{"compound": "NbCl5 adsorbed on Ru(0001), with a full layer of H in fcc hollows", "system": "coverage 0.99 per nm², intact", "method": "r2SCAN+rVV10", "d_min(Nb_ads···Ru_surf), nonbonded [Å]": 4.34, "largest change in niobium-chlorine bond length on adsorption [Å]": 0.046}